{"compound": "(100)-(2×1) Si0.5Ge0.5 with one H on each dimer atom", "system": "etch step (*Si)2(*SiH)GeH + HF(g) → (*Si)(*SiH)GeHF + *SiH (HF breaking the Ge-Si back bond), Ge site with initial d(Ge–H) = 1.54 Å and d(Ge–Si) = 2.40, 2.41, 2.44 Å, 1.22 nm² supercell", "method": "ωB97M-V//r²SCAN+rVV10 with a CCSD(T) cluster correction", "remark": "not checked against measurements; one random arrangement of the alloy", "energy of adsorption before the reaction step (negative if bound) [eV]": -0.18, "reaction energy referenced to the separated reactants [eV]": 0.44}
{"compound": "(2×1) Si(100) with Cl on every dimer atom, one each", "system": "etch step (*Si)2SiCl2 + HCl(g) → (*Si)SiCl3 + *SiH (HCl breaking the Si-Si back bond; once the site has reacted with 1 Cl2), cell area 1.18 nm²", "method": "r²SCAN+rVV10", "remark": "not checked against measurements; includes the strain of a crowded layer", "energy of adsorption before the reaction step (negative if bound) [eV]": -0.18, "reaction energy referenced to the separated reactants [eV]": -1.19}
{"compound": "amorphous SiO2 with 4.1 OH per nm²", "system": "reaction O-H* + InMe3 → O-InMe2* + CH4 (first ligand exchange), 1.45 nm² cell", "method": "HSE06-D3(BJ)//r²SCAN+rVV10 with a ωB97M-V cluster correction", "remark": "not checked against measurements; one patch of a glass that a learned potential made", "energy change on reactant adsorption (adsorbed minus separated) [eV]": -0.83, "overall reaction energy ΔE (isolated reactants → isolated products) [eV]": -1.92, "ΔE (separated reactants → adsorbed products, before desorption) [eV]": -2.02, "desorption energy of the gas-phase product [eV]": 0.10}